Simulation summary

| Formula | Case | Method | Remark | Molecular adsorption energy, E(surface + molecule) − E(surface) − E(molecule) [eV] |
|---|---|---|---|---|
| hydroxylated monoclinic HfO2(-111), with 2.3 terminal OH and 2.3 bridging OH per nm² | (cyclopentadienyl)tris(dimethylamido)hafnium adsorbed, 1.31 nm² cell | ωB97M-V//r2SCAN+rVV10 | not checked against measurements | -1.64 |
| TiN(100) (clean surface) | tricarbonyl(trimethylenemethane)ruthenium adsorbed on a full inhibitor layer of (dimethylamino)dimethyl(octyl)silane (bound by SiMe2(nOct)(NMe2) → SiC12H28N* + ½ H2; 1.1 per nm²), less one molecule per cell,, A = 1.78 nm² per cell | r2SCAN+rVV10 | not checked against measurements; its electronic state is in doubt | -1.71 |